Simulation summary

formula, system, theory, remark, result
"SiO2(101) (α-cristobalite, 4.9 single silanols/nm²)", "reaction O-W(NtBu)2(NMe2)* + N2H4 → O-W(NtBu)2(NHNH2)* + HNMe2 (co-reactant's ligand exchange; following O-H* + W(NtBu)2(NMe2)2 → O-W(NtBu)2(NMe2)* + HNMe2; the grafted W is bonded to one O of the surface), 1.63 nm² surface cell", RPBE//r2SCAN+rVV10, not checked against measurements, "binding energy of the reactant to the surface (negative if bound) -0.16 eV; ΔE_rxn (separated reactants → separated products) -0.12 eV; reaction energy at the best site found, after byproduct desorption and relative to the separated reactants -0.29 eV; reaction energy from isolated reactants to adsorbed products (before desorption) 0.55 eV; energy cost of releasing the product molecule from the surface into the gas phase -0.67 eV"
hydroxylated rutile SnO2(110) with terminal OH at 4.7 nm⁻² and bridging OH at 4.7 nm⁻², "reaction O-H* + Sn(OMe)4 → O-Sn(OMe)3* + MeOH (first ligand exchange), surface cell area 1.29 nm²", rev-vdW-DF2//r2SCAN+rVV10, not checked against measurements; other bonds change too; sensitive to the slab's thickness, "E_ads of the unreacted molecule (negative = bound) -1.53 eV; ΔE_rxn from the separated reactants to the separated products -0.47 eV; reaction energy from separated reactants to adsorbed products, before desorption -1.13 eV; E_des (product) 0.66 eV"
"Ge(100)-2×1 covered by SH and H (one each per dimer), same-side SH arrangement along the dimer row", "reaction S-H* + SiH3(NiPr2) → S-SiH3* + HNiPr2 (first ligand exchange), surface cell area 1.28 nm²", RPBE//r2SCAN+rVV10, not checked against measurements, "E_ads of the unreacted molecule (negative = bound) 0.35 eV; ΔE_rxn from the separated reactants to the separated products -0.22 eV; reaction energy from separated reactants to adsorbed products, before desorption 0.26 eV; E_des (product) -0.48 eV"
bare (-111) surface of monoclinic HfO2, "reaction TaCl5 → TaCl4* + Cl* (dissociative adsorption), 1.31 nm² surface cell", HSE06-D3(BJ)//r2SCAN+rVV10, not checked against measurements, binding energy of the reactant to the surface (negative if bound) -3.78 eV; final-state energy referenced to the separated reactants -4.06 eV; ΔE from isolated reactants to the product in its lowest-energy configuration found -4.21 eV